p(2×2)-O/Ir(111) (0.25 ML, fcc hollow), surface Ir atom (bonded to 9 Ir, and to Cl of the adsorbate; 1.2 Å below the adsorbate-free surface's top heavy atom; one of 2 alike) beside intact adsorbed ZrCl4, adsorbed at an areal density of 0.98/nm²; r²SCAN+rVV10; shortest Ir–Ir bond length 2.70 angstrom; largest bonded Ir–Ir distance 2.75 angstrom; Ir–Cl(ads) bond length 2.43 angstrom